Simulation summary

r2SCAN run on InBi2O5 in Pnma (remark: with most of the surface rearranged) finished: elongation of the equilibrium shape = 1.02, flatness of the equilibrium shape = 1.226, share of the equilibrium shape on its main form of face = 36 %, mean surface energy of the equilibrium shape = 0.50 J/m², formation energy of a 5 nm particle = -1.244 eV per atom, sphericity of the equilibrium shape = 0.92